Calculated properties

When orthorhombic C6H8MnN2O4S (Cmcm) is calculated with r2SCAN+rVV10, the density is 2.17 g/cm³. We ran r2SCAN on Y3PdPt2In3 (P-62m) and found that its electrons per atom (filled shells, Y 4d) is 2.0, its band centre from the Fermi level (filled shells, Y 4d) is -2.51 eV, its electrons per atom (filled shells, Pd 4d) is 9.3, its band centre from the Fermi level (filled shells, Pd 4d) is -3.34 eV, its electrons per atom (filled shells, Pt 5d) is 9.0 and its band centre from the Fermi level (filled shells, Pt 5d) is -3.34 eV.